Hf2CBi (space group P63/mmc) / r2SCAN / C_abs/V of a small sphere in water (400–700 nm): 19 μm²/μm³ / C_abs/V of a small sphere in water (700–1350 nm): 5.2 μm²/μm³
AgCsO₈Tc₂ (space group C2/m) / r2SCAN / ΔE(VB1–VB2): 0.45 eV